First-principles data

## MnRb₂Cl₄F₂ [I4/mmm, No. 139]
r2SCAN+rVV10 results
energy of formation: -2.20 eV/atom

## Sr3Ir4Zn8 [I4/mmm]
r2SCAN+rVV10 results
calculated band gap: 0.00 eV

## lithium yttrium nickel silicide Li₂YNiSi₂ [Cmcm, No. 63]
PBE results
calculated band gap: 0.00 eV

## lithium europium antimonide LiEuSb [P6̄m2, No. 187]
r2SCAN results
net moment: 2.33 μB/atom

## MoP2O7 [C2]
r2SCAN+U results
net moment: 0.00 μB/atom

## AsSCl [Pnma]
r2SCAN+rVV10 results
net moment: 0.00 μB/atom

## cesium tin arsenide CsSnAs [C2/m, No. 12]
the RPA on formation and cohesion (on PBEsol's orbitals) results
cohesive energy by the RPA: 2.66 eV per atom

## calcium iridium boride Ca₂Ir₉B₆ [R3̄m, No. 166]
PBE results
net moment: 0.00 μB/atom

## nickel aluminum silicide Ni₃Al₃Si₄ [I4mm, No. 107]
r2SCAN results
net moment: 0.00 μB/atom

## Mg2BN2Cl [C2/m]
r2SCAN results
density: 2.08 g/cm³
energy above competing phases: 71 meV/atom
cohesive energy: 4.73 eV/atom
measured: Mg2BN2Cl (orthorhombic): density = 2.385 g/cm³ (powder, X-ray density)

## Li2BeO2 [Fdd2]
r2SCAN results
energy of formation: -2.31 eV/atom

## Cs2NaScH6 [Fm-3m]
G0W0@r2SCAN, before the exciton results
calculated band gap by G0W0, before the exciton: 5.80 eV